Calculated properties

We ran HISS+SOC on Ca3LaY3O9 (space group R3) and found that its calculated minimum direct energy gap is 6.269 eV.